Calculated properties

compound & system & method & remark & log10 of the prefactor of the reaction from the adsorbed state in s⁻¹ at 250 °C & base-10 logarithm of the unimolecular rate constant from the adsorbed state in s⁻¹ at 250 °C \\
\hline
pristine W(110) & reaction Mo(NtBu)2(NMe2)2 → Mo(NtBu)2(NMe2)* + NMe2* (Mo(NtBu)2(NMe2)2 = bis(tert-butylimido)bis(dimethylamido)molybdenum) at a full inhibitor layer of ethanol (bound by EtOH → C2H5O* + ½ H2; 6.7 per nm²), surface cell area 1.48 nm², p = 10 Pa & transition-state theory on r2SCAN+rVV10 & not checked against measurements; a higher saddle may lie on the way; an unconfirmed saddle; the inhibitors move aside, over an unknown barrier; with estimated vibrations & 9.3 & -29.7 \\
pristine Ru(0001) & reaction SiMe2Cl2 → SiC2H6* + Cl* + Cl* (in which further bonds part too; SiMe2Cl2 = dichlorodimethylsilane), surface cell area 1.01 nm², p = 10 Pa & transition-state theory on r2SCAN+rVV10 & this method missed its lab check on sticking probabilities; with estimated vibrations & 12.3 & 7.6 \\